Task: estimate the MACE-MPA-0 (machine-learned potential) result for As(Te) (next to 4 Hg) in CdHg2Te3 (No. 156) (1 of 12 replaced).
Answer: ΔE_sub 0.77 eV

Task: estimate the WC result for Hf2Zr4CN5 (No. 12).
Answer: near-Fermi-level density of states (DOS, window half-width ≈ 0.4 eV) 0.290 states/eV per atom

Task: estimate the HSE06@PBE result for the (110) face of BPC2 (No. 17) (slab thickness = 14.3 Å).
Answer: calculated E_gap 0.91 eV

Q: What does DFT (r2SCAN) give for Zr2CSn MAX phase (No. 194)?
A: The near-Fermi-level density of states (DOS, window half-width ≈ 0.4 eV) is 0.365 states/eV per atom.

Q: What does MACE-MPA-0 (machine-learned potential) give for W(Mo) (site 2 of 2) in TaMoN2 (No. 156) (1 of 8 replaced)?
A: The ΔE_sub is 0.35 eV.

Q: What does DFT-PBE give for PtNi3Ge2Si2 (No. 99) (biaxially strained by -1% in the (001) plane)?
A: The a-axis lattice constant is 3.276 angstrom and the unit-cell parameter c is 9.869 angstrom.

Q: What does WC give for neutral V(Te) (next to 2 Bi and 1 Sb) in a sheet of ordered BiSbSe0.5Te2.5 (pure-element reservoirs, 20-atom supercell) (remark: doubtful: it includes the strain energy of another functional's geometry)?
A: The E_form is 1.18 eV.

Task: estimate the DFT-PBEsol result for the (001) face of Ni3Ga4 (No. 12) (slab thickness = 13.7 Å).
Answer: mean nearest-neighbor separation 2.376 angstrom, vertical distance between the film's topmost and bottommost nuclei 11.98 angstrom and minimum atomic pair distance r_min 2.336 angstrom

Task: estimate the DFT-PBEsol result for Cr6CdGe (No. 200).
Answer: a-axis lattice constant 4.631 angstrom

Task: estimate the hybrid DFT (HSE06) result for Hg(Al) in ordered Al0.5In0.5GaO3 (No. 146) (1 of 4 replaced).
Answer: calculated max. energy gap near EF 2.657 eV, calculated electronic gap between occupied and empty levels 0.000 eV, total spin moment ms of the cell 1 μB and maximum atom-resolved spin moment 0.191 μB

Q: What does DFT-PBE give for the (11-20) face of GaAlO3 (No. 148) (slab thickness = 7.4 Å)?
A: The electron affinity is 4.82 eV.

Task: estimate the DFT-PBEsol result for the (110) face of ordered Ge0.5Si0.5O2 (No. 20) (slab thickness = 15.0 Å).
Answer: VBM depth below vacuum 8.31 eV

Q: What does optB88-vdW give for the (100) face of Ga2Ta3 (No. 127) (slab thickness = 10.2 Å)?
A: The near-Fermi-level density of states (DOS, window half-width ≈ 0.2 eV) is 0.672 states/eV per atom.

Q: What does DFT (LDA) give for ordered In0.5Ga0.5P0.5As0.5 (No. 160)?
A: The a-axis lattice constant is 4.035 angstrom, the unit-cell parameter c is 19.96 angstrom, the mass density is 5.140 g/cm3, the mean nearest-neighbor separation is 2.448 angstrom and the minimum atomic pair distance r_min is 2.420 angstrom.

Q: What does PET-OMAD-S (machine-learned potential) give for a sheet of TaMoTe4?
A: The formation energy from the elements is -0.29 eV/atom.

Task: estimate the DFT (LDA) result for CdCoTe2 (R3m) (remark: not the ground state).
Answer: near-Fermi-level density of states (DOS, window half-width ≈ 0.2 eV) 0.831 states/eV per atom, Fermi velocity averaged over the Fermi surface 2.770 10⁵ m/s, spin polarization near the Fermi level -39.50 % and maximum atom-resolved spin moment 1.619 μB

Q: What does AM05 give for milotaite (PdSbSe)?
A: The near-Fermi-level density of states (DOS, window half-width ≈ 0.4 eV) is 0.395 states/eV per atom.

Q: What does DFT-PBEsol give for a neutral N vacancy (next to 1 Hf and 5 Zr) in HfZr2N3 (I4/mmm) (30-atom cell)?
A: The near-Fermi-level density of states (DOS, window half-width ≈ 0.4 eV) is 0.331 states/eV per atom.

Q: What does DFT-PBEsol give for ordered NbAs0.25P0.75 (No. 5)?
A: The average distance from P to its 6 nearest neighbors is 2.536 angstrom and the average distance from As to its 6 nearest neighbors is 2.565 angstrom.

Task: estimate the PET-OMat-S (machine-learned potential) result for ordered CuIn0.5Al1.5 (No. 42).
Answer: Hill-averaged shear modulus GH 21.41 GPa and polycrystalline Young's modulus (Hill) 59.12 GPa

Q: What does DFT (LDA) give for GeSi2 (No. 156) (remark: doubtful: it includes the strain energy of another functional's geometry)?
A: The formation energy from the elements is 0.02 eV/atom.

Q: What does DFT-PBEsol give for Co2ZrSi2 (No. 139)?
A: The atomic volume is 13.2 A^3/atom.

Q: What does DFT-PBE give for Sb substituting for Sn in Sn3SiGe4 (P-43m) (1 in 12) (remark: doubtful)?
A: The near-Fermi-level density of states (DOS, window half-width ≈ 0.4 eV) is 0.142 states/eV per atom.

Q: What does DFT-PBEsol give for the (11-20) face of CoNiAs2 (No. 164) (slab thickness = 5.4 Å) (remark: doubtful: it includes the strain energy of another functional's geometry)?
A: The surface energy γ is 1.38 J/m^2.

Q: What does PET-OMat-S (machine-learned potential) give for PtPd2NiSi4 (No. 6)?
A: The K0 is 153 GPa.

Q: What does HSE06@PBE give for a neutral Se vacancy in a sheet of InGaSeTe (36-atom cell) (remark: doubtful)?
A: The VBM depth below vacuum is 5.22 eV.

Q: What does DFT (r2SCAN) give for Cs2TeBrCl5 (No. 107) (remark: doubtful: it includes the strain energy of another functional's geometry)?
A: The enthalpy of mixing ΔH_mix from the Fm-3m end members Cs2TeCl6 and Cs2TeBr6 is 2.487 meV/atom.

Task: estimate the DFT-PBE result for a (0001)-oriented slab of In (roughly 14 angstroms thick).
Answer: WF 3.86 eV

Task: estimate the DFT-PBEsol result for CoAgAl (No. 156).
Answer: near-Fermi-level density of states (DOS, window half-width ≈ 0.4 eV) 0.772 states/eV per atom, spin polarization near the Fermi level -39.90 % and maximum atom-resolved spin moment 1.013 μB

Q: What does DFT-PBEsol give for Pb2HfZrO6 (Imm2)?
A: The atomic volume is 14.3 A^3/atom.

Task: estimate the DFT-PBEsol result for I(Te) (next to 2 Bi and 1 Sb) in a sheet of BiSbTe3 (1 of 12 replaced).
Answer: calculated max. energy gap near EF 0.619 eV and calculated electronic gap between occupied and empty levels 0.000 eV

Q: What does DFT (r2SCAN) give for SrCaPCl (P4/mmm)?
A: The a-axis lattice constant is 4.345 angstrom, the unit-cell parameter c is 5.757 angstrom, the mass density is 2.966 g/cm3, the mean nearest-neighbor separation is 2.878 angstrom and the minimum atomic pair distance r_min is 2.878 angstrom.